When an O atom (bonded to 1 In and 2 Ga at 1.81 to 2.14 Å) in a-InGaZnO4 at a low density of 4.75 g/cm³ (defect-free, melt-quenched sample 3) is calculated with r2SCAN (remark: such values missed their lab check; a learned potential made the glass), the ¹⁷O quadrupolar coupling constant C_Q is 5.29 MHz and the electric field gradient asymmetry parameter is 0.52.